## Ca6Y2Cr4O15 (C2)
r2SCAN meta-GGA results
maximum spin magnetic moment on a single atom: 2.850 Bohr magnetons